Simulation summary

Compound & Symmetry & Method & Calculated band gap E$_{g}$ [eV] \\
\hline
TeOS & P2$_{1}$/m & SCAN0 & 3.3 \\